Crystal & Space group & Functional & Average volume per atom [A^3/atom] \\
\hline
orthorhombic Ag1 Na1 Rb2 Se4 Ti1 & C222 & r²SCAN+D3(BJ) & 30.5 \\
AgCl3 & R-3m & rSCAN & 26.1 \\